| formula | symmetry | system | functional | electron work function [eV] |
|---|---|---|---|---|
| Mg3LaY2Ir3 | No. 38 | (010) face, 18.8 Å film | HSE06 | 2.95 |